1. 4H-carborundum, Cl–N complex (Cl$_\text{C}$–N$_\text{C}$), 4H polytype, charge +1, spin 1/2, on the hexagonal site of C and the hexagonal site of C, about C1 symmetry, nucleus: C with 4 Si at 1.87 to 1.89 Å, 4.36 Å from the atom with the most spin: DD-PBE0 on HSE06 geometries isotropic ¹³C hyperfine coupling a 21.0 MHz, axial ¹³C hyperfine coupling b (A∥ = a + 2b) 1.18 MHz, net spin on the atom (in its Voronoi cell) 0.013 electrons
2. C (space group Fd-3m), Be on C's site, charge -1, spin 1/2, about C3v symmetry, nucleus: C with 3 C at 1.50 to 1.53 Å and 1 Be at 1.63 Å, 2.72 Å from the atom with the most spin, mean of 3 alike: HSE isotropic ¹³C hyperfine coupling a 11.6 MHz, axial ¹³C hyperfine coupling b (A∥ = a + 2b) 5.67 MHz, net spin on the atom (in its Voronoi cell) 0.040 electrons, net s spin on the atom (in its PAW sphere) 0.002 electrons, net p spin on the atom (in its PAW sphere) 0.027 electrons